Computed values

[rev-vdW-DF2] AlB2N3 (space group Amm2): cell volume per atom = 10 Å^3/atom
[LDA] ScGaAlN3 (space group P3m1), shear strain of +3.6% between the [1-100] and [11-20] directions: direction-averaged hole mass m_h (harmonic mean) = 0.597 m_0
[MACE-MPA-0 (machine-learned potential)] In3GaN3Sb (space group Pmm2): arithmetic mean of the Voigt and Reuss shear moduli = 31.82 GPa, E_Hill = 84.83 GPa
[GFN1-xTB (tight binding)] Mo2SSe3, free-standing 2D crystal, in-plane ε_xx = ε_yy = -0.75%: total energy per atom referenced to zero strain = 1.109 meV atom⁻¹, average in-plane stress (tensile positive) = -0.748 N/m